First-principles data

* low-density non-crystalline InGaZnO4 (mass density 4.75 g/cm³), In atom (neighbours O at 1.99, 2.06, 2.14, 2.14 and 2.51 Å; nearest metal In at 3.13 Å; 2.62 Å from the defect) at interstitial H (charge 0; as H on metal; nearest metals Zn at 1.7 Å, In at 2.6 Å, In at 2.8 Å, In at 3.0 Å and Ga at 3.2 Å): LAK on r²SCAN geometries (remark: a learned potential made the glass; the structure isn't a minimum in HSE06; this form is never the stable one in HSE06) site-projected s spin magnetisation (PAW sphere) -0.004 electrons, np↑ − np↓ within the atomic PAW sphere -0.004 electrons, d contribution to the atomic spin moment inside the PAW sphere 0.002 electrons
* reaction TaBr5* + SiI3* → TaBr4* + SiBrI3* on the Si-terminated TaSi2(10-12) surface: RPBE//rev-vdW-DF2 (remark: the barrier may be far too high, as the path may not begin at the reactant's lowest pose; only an estimate, as no saddle converged) barrier height from the separately adsorbed reactants 1.22 eV